compound	system	functional	remark	segregation energy from a substitutional site in bulk Cu (negative if bound) [eV]
S at the Σ9 (114)[1-10] symmetric tilt grain boundary in fcc Cu	substituting on the most compressed Cu site, one solute atom per 1.08 nm²	r2SCAN	this method missed its lab check	-0.27